DFT results

Task: estimate the B3LYP-D4/C-PCM result for the second intermediate of Si–N bond hydrolysis assisted by NH$_3$ in Si(CH$_3$)(NH$_2$)$_2$–NHSiH$_3$ (SiCN cluster model) in aqueous solution (3 further explicit waters, etchant at 1 mol/L, associative path; at this point: adduct).
Answer: length of the Si–N bond to the leaving group 1.747 Å, Si-O bond length (entering group) 1.773 Å and entering group–reaction centre–leaving group bond angle 90 °